DFT results

- Mg₂Rb₂S₃ (space group C2/m): AFQMC on cohesion (against r²SCAN) correction by AFQMC to the cohesive energy 0.02 eV per atom